First-principles data

When FePtF6 (space group R-3, rhombohedral) is calculated with r2SCAN+U (remark: the magnetic order is undecided), the largest atomic magnetic moment is 3.51 μ_B, the magnetization is 0.46 T and the energy of the lowest non-ferromagnetic order relative to the ferromagnetic state is 0.0 meV per magnetic atom.